Calculated properties

| crystal | case | functional | remark | result |
|---|---|---|---|---|
| otherwise unpassivated InN(11-20) surface | reaction H2O(g) + CH3* → OH* + CH4(g) (exchange with a surface group; the molecule's H atom bonds to the surface group's C atom, and the rest of the molecule stays on the surface) at a surface In atom, H adsorbed on a neighbouring N atom, 1.40 nm² slab cell | HSE06-D3(BJ)//r2SCAN+rVV10 | not checked against measurements | Ea from the adsorbed state 1.32 eV; transition-state energy relative to the separated reactants -0.01 eV |
| (101)-oriented α-cristobalite SiO2 with 4.9 single surface silanol groups per square nanometer | etch step (*CH2)(*O)2SiF + H(g) → (*CH2)(*O)SiHF + *O• (H• breaking the Si-O back bond, from the Si side; CH2 in place of one of the site's O neighbours), supercell cross-section 1.63 nm² | RPBE//r2SCAN+rVV10 | r2SCAN+rVV10 missed its lab check on barriers; a lower path may exist; semilocal DFT tends to lower or remove radicals' barriers; the saddle may be that of another motion | Ea (from the adsorbed state) 1.76 eV; transition-state energy relative to the separated reactants 1.82 eV; backward barrier 0.03 eV; largest energy rise from any state to a later one on the reaction profile (overall barrier) 1.82 eV |
| Si(110), with one H on each top Si atom | etch step (*Si)SiF3 + HCl(g) → *SiH + SiClF3(g) (HCl breaking the last Si-Si back bond; once the site has reacted with 2 HF), 1.25 nm² cell | rev-vdW-DF2//r2SCAN+rVV10 | r2SCAN+rVV10 missed its lab check on barriers; a lower path may exist | Ea (from the adsorbed state) 2.52 eV; transition-state energy relative to the separated reactants 2.35 eV |
| Ge(110):H | reaction SiH3CH3(g) + H* → SiH2CH3* + H2(g) (exchange with a surface group; the two bonds swap partners) at a surface Ge atom, periodic surface cell, 1.36 nm² | ωB97M-V//r2SCAN+rVV10 | not checked against measurements | Ea from the adsorbed state 2.56 eV; transition-state energy relative to the separated reactants 2.32 eV; barrier for the back reaction of the adsorbed products 2.61 eV; Ea,overall incl. desorption (largest energy increase from any state to a later one) 2.56 eV |
| hydroxylated bixbyite In2O3(111) with 3.4 bridging OH/nm² | reaction O-GaMe2* + H2O → O-GaMe(OH)* + CH4 (co-reactant's ligand exchange; following O-H* + GaMe3 → O-GaMe2* + CH4; the grafted Ga is bonded to one O and one OH of the surface), periodic surface cell, 1.78 nm² | HSE06-D3(BJ)//r2SCAN+rVV10 | r2SCAN+rVV10 missed its lab check on barriers; the barrier may be largely the molecule's release from another site | activation barrier, largest rise from a minimum to a saddle 1.40 eV |
| clean Ge(001)-2×1 | reaction Si3H8(g) → SiH(SiH3)2* + H* (dissociative adsorption; SiH(SiH3)2 goes to the Sn atom and H to the Ge atom) at the two atoms of one dimer (bare Ge and bare Sn), 2.56 nm² cell | rev-vdW-DF2//r2SCAN+rVV10 | r2SCAN+rVV10 missed its lab check on barriers; a lower path may exist; the saddle covers only part of the step | Ea from the adsorbed state 0.58 eV; transition-state energy relative to the separated reactants -0.05 eV |
| a-Si3N4 with 4.3 NH2/nm² and 4.3 NH/nm² | etch step (*N)3Si(NH2) + HF(g) → (*N)2SiF(NH2) + *NH (HF breaking the Si-N back bond), initial coordination shell of the reacting Si: 4 N at 1.73, 1.73, 1.79 and 1.79 Å, scissile bond 1.79 Å, supercell area 1.16 nm² | r2SCAN+rVV10 | this method missed its lab check on barriers; a higher saddle may lie on the way; its edge-sharing tetrahedra may be unusually reactive; one patch of a glass that a learned potential made; one site of one small amorphous model; the surface is metastable, as it has a lower form | Ea (from the adsorbed state) 0.90 eV; transition-state energy relative to the separated reactants -0.12 eV |
| H-saturated 4H-SiC(0001) with single-bilayer steps | reaction AlCH3(g) + H* → AlH(CH3)* (insertion in a surface bond) at a surface C atom at a step's edge, periodic surface cell, 2.62 nm² | r2SCAN+rVV10 | not checked against measurements; a barrierless path may exist | Ea from the adsorbed state 1.16 eV; transition-state energy relative to the separated reactants 0.84 eV; reverse activation barrier Ea(rev) 2.30 eV; maximum uphill energy along the reaction pathway, from any state to any later one 1.16 eV |
| fluorinated wurtzite ZnO (10-10) surface with an F coverage of 11.9 nm⁻² | ligand transfer F* + SiI(CH3)3 → I* + SiF(CH3)3, which hands I to a top Zn atom (originally bonded to 4 F and 1 O), 1.34 nm^2 surface supercell | rev-vdW-DF2//r2SCAN+rVV10 | r2SCAN+rVV10 missed its lab check on barriers; a higher saddle may lie on the way; the surface is metastable, as it has a lower form | Ea from the adsorbed state 0.33 eV; transition-state energy relative to the separated reactants -0.20 eV; ETS − E_products(ads) 1.49 eV |
| OH-terminated amorphous Ta2O5 (4.7 OH nm⁻²) | etch step *Ta + *OH + HBr(g) → *Ta-Br + H2O(g) (HBr turning OH into H2O), before the step the site Ta has bonds to O of 1.86, 1.90, 1.93, 1.97, 2.16 and 2.17 Å, 1.27 nm² slab cell | rev-vdW-DF2//r2SCAN+rVV10 | not checked against measurements; a barrierless path may exist; a higher saddle may lie on the way; one patch of a glass that a learned potential made; the saddle covers only a later part of the step; the surface is metastable, as it has a lower form | activation energy relative to the start of the reaction path 0.39 eV; transition-state energy relative to the separated reactants -0.39 eV |
| bare Ni(111) | reaction N2H4 → NH2* + NH2* (dissociative adsorption), 0.83 nm² cell | r2SCAN+rVV10 | this method missed its lab check on barriers | Ea from the adsorbed state 0.64 eV; transition-state energy relative to the separated reactants -0.79 eV; reverse activation barrier Ea(rev) 2.28 eV |
| Al2O3(1-102) (α phase, clean surface) | etch step *OH + *OH → *O + H2O(g) (H2O forming from OH and a neighbouring OH; once the site has reacted with 2 HCl), supercell cross-section 1.22 nm² | rev-vdW-DF2//r2SCAN+rVV10 | not checked against measurements; the initial surface may have a lower form | reaction barrier height 1.43 eV; transition-state energy relative to the adsorbed products 0.05 eV |